DFT results

At the DFT-PBEsol level, a B-on-Si substitution in InNaSi2O6 clinopyroxene (1 in 8) (remark: doubtful: two programs disagree under PBEsol) shows a substitution energy of 4.01 eV. According to BEEF-vdW, a Mo-on-Ta substitution (site 1 of 2) in 6R-tantalum disulphide (1 in 8) (remark: doubtful: it includes the strain energy of another functional's geometry) has a substitution energy of 1.39 eV. At the revTPSS level, a Sc-on-Mo substitution in tetragonal strontium molybdate(VI) (1 in 4) (remark: doubtful: it includes the strain energy of another functional's geometry) shows a substitution energy of 4.11 eV. According to MACE-MPA-0 (machine-learned potential), a Lu-on-Y substitution in YMg2 [I41/amd, no. 141] (1 in 8) has a substitution energy of 0.12 eV. At the DFT-PBEsol level, a Si-on-Pt substitution in L10 PtNi [P4/mmm, no. 123] (1 in 16) shows a substitution energy of -1.39 eV. According to SevenNet-l3i5 (machine-learned potential), a Mn-on-Nb substitution in L21 AlRu2Nb (1 in 8) has a substitution energy of 1.36 eV. At the DFT-PBEsol level, a Hf-on-Lu substitution in AlPtLu [Pnma, no. 62] (1 in 8) shows a substitution energy of 0.57 eV. According to DFT-r2SCAN, a Sb-on-Te substitution in SnCu2MgTe4 [P-42m, no. 111] (1 in 16) has a substitution energy of 1.15 eV. According to DFT-r2SCAN, a Pd-on-Al substitution in wurtzite aluminium nitride [P63mc, no. 186] (1 in 36) has a substitution energy of 7.40 eV. At the MACE-MPA-0 (machine-learned potential) level, Co substituting for Ru in ScHfRuNi [F-43m] (1 in 8) shows a substitution energy of 0.70 eV. According to DFT-HSE06, an In-on-Pb substitution in PbCdRb2 [Cmcm, no. 63] (1 in 8) has a substitution energy of 0.69 eV. At the r²SCAN+SOC level, a Ga-on-Si substitution (site 1 of 2) in WNb3Si2C6 [P3m1, no. 156] (1 in 6) shows a substitution energy of 0.37 eV.